At the optB88-vdW on rev-vdW-DF2 geometries level, an ordered monolayer of the phosphonic acid C6H6F9O3P (R-PO(OH)2 → RPO3H* + H*, R = 1H,1H,2H,2H-perfluorohexyl, H* on a surface anion) on bare α-Al2O3(0001) (remark: this kind of calculation missed its lab check; at one density or more, protons moved, so the layer isn't quite the equation's product; at one density or more, includes a rearrangement of the surface) shows a packing density with the lowest energy per molecule (out of 2.04, 2.56 and 3.41) of 2.56 molecules/nm².

At the r²SCAN+rVV10 on rev-vdW-DF2 geometries level, an ordered monolayer of the thiol C11H24S (R-SH → RS* + ½ H2, R = undecyl) on bare Cu(100) (remark: this kind of calculation missed its lab check; without the metal adatoms that real thiolates bind) shows a packing density with the lowest energy per molecule (out of 3.94, 4.51 and 5.26) of 3.94 molecules/nm².